First-principles data

Within HSEsol, Eu2PI in R-3m is found to have a largest on-site spin moment of 6.910 μ_B. InB2P2As in P3m1 was studied in LDA, where its mean density of states in a window of roughly ±0.4 eV centred on EF equals 0.173 states/eV per atom. A Co substitutional on Mo in Cr3Si-type AlMo3 (doped with 16.7% cobalt) was studied in PBEsol, where its mean density of states in a window of roughly ±0.4 eV centred on EF equals 0.742 states/eV per atom, its spin polarization P close to the Fermi level equals 0.74 %, its net μ_spin per cell equals 0.578 μ_B and its largest on-site spin moment equals 0.501 μ_B. Within BEEF-vdW, the (10-10) surface plane of AuPdPt2Mg4 in R-3m (5.2 Å thick layer) is found to have a mean density of states in a window of roughly ±0.2 eV centred on EF of 0.345 states/eV per atom. Within r2SCAN, Mo6NbTi in P4/mmm is found to have a lattice parameter a of 4.477 angstrom and a cell parameter along the c axis of 6.332 angstrom. The (100) surface plane of MgRb2HF3 in Immm (4.0 Å thick layer) was studied in MS0, where its ionisation energy equals 4.74 eV. The (100) surface plane of Cu3Pt in I4/mmm (3.7 Å thick layer) was studied in GAM (remark: doubtful), where its mean density of states in a window of roughly ±0.2 eV centred on EF equals 0.402 states/eV per atom. Ir2NpSi2 in P4/nmm was studied in r2SCAN (remark: not the ground state), where its mean density of states in a window of roughly ±0.4 eV centred on EF equals 0.778 states/eV per atom, its spin polarization P close to the Fermi level equals 45.39 % and its largest on-site spin moment equals 3.526 μ_B. An atomically thin sheet of BiSb3S3Te3 in Pm (2-layer) was studied in LDA (remark: doubtful), where its ionisation energy equals 5.16 eV. Ti2Ba3O6 in I4/mmm was studied in vdW-DF2, where its mean density of states in a window of roughly ±0.4 eV centred on EF equals 0.470 states/eV per atom. A Te substitutional on P (next to 2 P and 2 W) in WP4 in C2/c (1 of 24 replaced) was studied in r2SCAN, where its lattice parameter a equals 5.365 angstrom, its b equals 11.20 angstrom, its cell parameter along the c axis equals 6.027 angstrom, its average distance from the dopant site to its 4 nearest neighbors equals 2.564 angstrom and its change in average atomic volume equals 3.398 %. Within HSE12s, the neutral Ta vacancy in Al5Ta4 in I4/mmm (periodic cell with 27 atoms) is found to have a mean density of states in a window of roughly ±0.4 eV centred on EF of 0.382 states/eV per atom.